DFT results

formula; case; theory; shortest O–Ir bond length between adsorbate and surface [angstrom]; O-C bond length of the adsorbed species [angstrom]; intramolecular C–C bond length of the adsorbed species [angstrom]; longest C-F bond length in the adsorbate [angstrom]
CF3C(O)O* on F-precovered Ir(111), 7.8 F nm⁻²; 1.03 nm² of surface per periodic cell; rev-vdW-DF2; 2.06; 1.27; 1.55; 1.35